DFT results

bare CoSi2(111), ending in a Si-Co-Si trilayer, Mo(CO)6 adsorbed, 1.10 nm² cell by r2SCAN+rVV10 (remark: a lower, reacted state exists; includes a rearrangement of the surface; the adsorbed molecule has a nearly broken bond) → d_min(C_molecule–Co_surface) 1.80 Å, d_min(O_molecule–Si_surface) 1.74 Å, d_min(C_molecule–Si_surface) 1.97 Å, adsorption-induced elongation of the molecule's longest-stretched Mo-C bond 24 %, net Bader charge of the adsorbed molecule -2.51 e
bare Co(0001), Co(CO)3(NO) adsorbed, 0.84 nm² cell by r2SCAN+rVV10 → d_min(C_molecule–Co_surface) 1.91 Å, d_min(N_molecule–Co_surface) 1.88 Å, closest Co···Co contact between the adsorbed molecule and the surface 2.39 Å, adsorption-induced elongation of the molecule's longest-stretched Co-N bond 14 %, net Bader charge of the adsorbed molecule -1.33 e